Simulation summary

Task: estimate the rev-vdW-DF2//r²SCAN+rVV10 result for SF6 on partially silylated alpha-cristobalite SiO2(101) with 2.4 OSiMe3 and 2.4 OH per nm² (molecular adsorption, coverage 0.61 nm⁻²) (remark: not checked against measurements; one of several forms of this termination).
Answer: energy of adsorption, negative when adsorption is favorable -0.19 eV